First-principles data

Formula  Space group  System  Theory  Remark  Net spin on all the Ca atoms [electrons]  Net spin on all the Ga atoms [electrons]  Net spin on all the O atoms [electrons]
beta-Ga2O3  C2/m  Ca on Ga's site next to interstitial Ga, charge +1, spin 1/2, on the Ga site with 6 O at a mean 2.00 Å, about C1 symmetry  HSE06 hybrid DFT  this charge is never the stable one  0.00  0.51  0.49